At the r2SCAN+rVV10 level, the etch step *Ta + *OH + HBr(g) → *Ta-Br + H2O(g) (HBr turning OH into H2O) on noncrystalline Ta2O5 surface with 4.7 OH per 100 Å² (initial-state d(Ta–O) = 1.86, 1.90, 1.93, 1.97, 2.16, 2.17 Å, 1.27 nm² surface cell) (remark: one patch of a glass that a learned potential made; the surface is metastable, as it has a lower form) shows a new Ta-Br bond length in the product of 2.55 Å.